DFT results

Q: What does r2SCAN ΔSCF on r2SCAN+rVV10 geometries give for an Al atom (bonded to 3 Cl, and to O of the surface) of intact adsorbed AlCl3 on bare monoclinic ZrO2(-111) (coverage 0.75 per nm²) (remark: its lab check passed, but had no case like this; its calibration, in a metal, may not carry over; at best metastable, as a reacted form is lower)?
A: The core-level Al 2p3/2 binding energy (from the vacuum level of the adsorbate-free surface, calibrated to one measured line) is 79.73 eV.